Computed values

When tetragonal Ag2 Au1 Zr1 in I-4m2, no. 119 is calculated with r²SCAN-L, the volume is 18.7 Å³ per atom. We ran r²SCAN+D3(BJ) on hexagonal S1 Se1 V1 in P63mc, no. 186 and found that its volume is 19.0 Å³ per atom. When tetragonal Al1 In1 N2 in I-42d, no. 122 (under uniaxial strain of -1% in the [001] direction) is calculated with DFT-PBEsol, the volume is 12.6 Å³ per atom. We ran DFT (LDA) on SnPtSSe3 in P3m1 (remark: doubtful: it relaxed to a cell whose proportions differ from the given one's by over 8%) and found that its volume is 21.4 Å³ per atom.